Calculated properties

crystal	system	method	remark	result
SiHMe3 adsorbed on bare wurtzite ZnO(10-10)	coverage 0.75 per nm², reacted: split into SiC3H9 (on O) and H (on Zn), 1 Si-H bond opened	rev-vdW-DF2//r2SCAN+rVV10	not checked against measurements; other products may be lower	energy of reactive adsorption from the gas phase, negative for exothermic adsorption -1.54 eV
a single Ga adatom on bare tetragonal W2N(001), of the β-Mo2N type	-	transition-state theory on RPBE with rev-vdW-DF2's prefactor	the same calculation in r2SCAN+rVV10 missed its lab check on barriers; the surface is metastable, as it has a lower form	hopping rate per path in the easiest direction at 25 °C 0.038 s⁻¹; hopping rate per path in the easiest direction at 100 °C 27 s⁻¹; hopping rate per path in the easiest direction at 250 °C 48000 s⁻¹; hopping rate per path in the easiest direction at 400 °C 3e+06 s⁻¹